First-principles data

With PET-OMat-S+D3(BJ) (machine-learned potential), we obtain for BiAsSe₂Te (R-3m) a shear modulus (Hill average) of 23.44 GPa, a Young's modulus (Hill average) of 57.81 GPa, an elastic constant C11 of 84.11 GPa, an elastic constant C12 of 20.58 GPa, an elastic constant C13 of 22.55 GPa and an elastic constant C33 of 42.02 GPa.